First-principles data

1. YLuCl6 (space group C2), sheet, 1 layer: vdW-DF-cx electron affinity 3.18 eV
2. CdI2, Al substituting for Cd in a sheet, under +2.25% of biaxial strain in its plane, 14.3% Al: PBEsol electron affinity 4.20 eV